{"formula": "atomic hydrogen on W(110)", "case": "H at its most stable site, 1.8 atoms/nm²", "xc": "rev-vdW-DF2", "remark": "this method missed its lab check on pure metals", "ΔE_H = E(H*) − E(*) − ½ E(H₂, gas) [eV]": -0.73}
{"formula": "AlMe2Cl adsorbed on fluorinated α-Al2O3(0001), with 5.1 terminal F and 5.1 bridging F per nm²", "case": "undissociated, 0.73 molecules/nm²", "xc": "RPBE-D3//r²SCAN+rVV10", "remark": "not checked against measurements", "adsorption energy relative to half a free dimethylaluminum chloride molecule, [AlMe2Cl]2 [eV]": -0.82}
{"formula": "GaN(101̄0) surface without adsorbates", "case": "reaction GaCl(g) → GaCl* (adsorption of a growth species), 1.32 nm² slab cell", "xc": "HSE06-D3(BJ)//r²SCAN+rVV10", "remark": "not checked against measurements", "adsorption energy E(surface + adsorbate) − E(surface) − E(free adsorbate) [eV]": -2.21}
{"formula": "one HCl molecule on free-standing monolayer h-BN with a four-atom hole (one N and its three neighbours) whose 6 rim atoms are replaced by O", "xc": "RPBE-D3(0) on r²SCAN+rVV10 geometries", "remark": "r2SCAN+rVV10 missed its lab check on the few such cases measured", "E(physisorbed system) − E(clean surface) − E(free adsorbate) [eV]": -0.340}